BaCrSTe (Pmm2)
functional: PBEsol
magnetic moment per atom: 1.00 μB/atom

PbBiFeTiO6 (Imm2)
functional: mBJ
magnetic moment per atom: 0.50 μB/atom